Computed values

Crystal; Space group; System; Method; Remark; Result
monoclinic manganese iron tin fluoride (MnFeSnF₆); C2, No. 5; -; DFT-PBEsol; -; magnetic moment per atom 1.00 μ_B/atom
hexagonal tantalum iron arsenide (TaFeAs); P-62m, No. 189; -; PBEsol+DMFT; -; "largest long-lived d-shell local moment in the paramagnetic state 0.546 Bohr magnetons; largest instantaneous d-shell moment m_inst 1.797 Bohr magnetons; effective mass enhancement 1.714"
tetragonal Pt₃Zn₂ intermetallic; P4/mmm, No. 123; (110)-oriented surface, 6.0 Å thick film; DFT-HSE06; doubtful; density of states within about 0.2 eV of the Fermi energy 0.389 states/eV per atom
VCu2; P6/mmm; (10-10) surface, 10.7 Å film; DFT-HSE06; -; theoretical band gap 0.00 eV
rhombohedral francium potassium chloride (FrKCl₂); R-3m, No. 166; (11-20)-oriented surface, 11.7 Å thick film; PBEsol+SOC; -; ionisation energy 5.49 eV
tetragonal hafnium germanide (Hf₃Ge₂); P4/mbm, No. 127; substitutional manganese impurity at the germanium site, 1 of 12 replaced; DFT-r2SCAN; -; "density of states within about 0.4 eV of the Fermi energy 0.621 states/eV per atom; spin polarisation near the Fermi level 6.15 %; largest local magnetic moment (spin contribution) 3.359 Bohr magnetons"
monoclinic platinum palladium sulfide (PtPdS₄); P2₁/c, No. 14; neutral vacancy on the sulfur sublattice (next to 2 Pt and 1 S), 24-atom cell, chemical potentials of the pure elements; optB88-vdW; doubtful: it includes the strain energy of another functional's geometry; formation enthalpy 2.74 eV
tetragonal TaNb₃Ru₄ intermetallic; P4/mmm, No. 123; (110)-oriented surface, 10.7 Å thick film; DFT-HSE06; -; theoretical band gap 0.00 eV